1. quartz (silicon(IV) oxide) (space group P3₂21), nitrogen-sulfur pair (NO–SO), charge -1, atom: N with 2 Si at 1.61 to 1.63 Å, part of the defect: r2SCAN ΔSCF (remark: such values missed their lab check) ΔE_B(N 1s) relative to N_O (q = -1) 0.18 eV, initial-state contribution to the N 1s core-level shift relative to substitutional N on the O site in charge state -1 0.29 eV, final-state contribution to the N 1s core-level shift relative to N on the O site in charge state -1 -0.11 eV